formula	case	method	remark	result
gaseous Co(NH2)(cod)	name: amido(1,5-cyclooctadiene)cobalt	G0W0@ωB97X-D3(BJ)//ωB97X-D3(BJ)	not checked against measurements	IE of occupied level 31, numbered from the top with degenerate levels merged 17.5 eV; IE of occupied level 32, numbered from the top with degenerate levels merged 18.3 eV; IE of occupied level 33, numbered from the top with degenerate levels merged 19.7 eV; IE of occupied level 34, numbered from the top with degenerate levels merged 21.7 eV; IE of occupied level 35, numbered from the top with degenerate levels merged 22.3 eV; IE of occupied level 36, numbered from the top with degenerate levels merged 24.0 eV
gaseous Ru(acac)2(CO)	name: bis(acetylacetonato)(carbonyl)ruthenium	G0W0@ωB97X-D3(BJ)//ωB97X-D3(BJ)	not checked against measurements	IE of occupied level 31, numbered from the top with degenerate levels merged 23.8 eV; IE of occupied level 32, numbered from the top with degenerate levels merged 24.5 eV; IE of occupied level 33, numbered from the top with degenerate levels merged 31.3 eV; IE of occupied level 34, numbered from the top with degenerate levels merged 33.7 eV